DFT results

Q: What does HSE give for interstitial C near the SiO2 interfaces with the +c and −c polar faces of 4H-SiC (interface model 3) (4.9 Å into a-SiO2 from interface 1 (Si-face 4H-SiC(0001)/SiO2), coordinated by 1 O and 1 Si in charge state +2, by 1 O and 2 Si in charge state -1) (remark: one site in one model; this method missed its lab check)?
A: The C-13 Fermi contact hyperfine constant A_iso of the most spin-polarized atom, charge state +1 is 275.6 MHz.

Task: estimate the HSE result for the carbon interstitial (C_i) in the vicinity of the Al2O3–4H-SiC(0001) interface (0.7 Å into the amorphous Al2O3 from interface 1, the Si face, (0001), of 4H-SiC against Al2O3, bonded to 1 C + 3 Si at charge +2, bonded to 4 Si at charge -2) (remark: one site in one model; the defect moves or rebonds away from this site; this method missed its lab check).
Answer: C-13 Fermi contact hyperfine constant A_iso of the most spin-polarized atom, charge state -1 39.8 MHz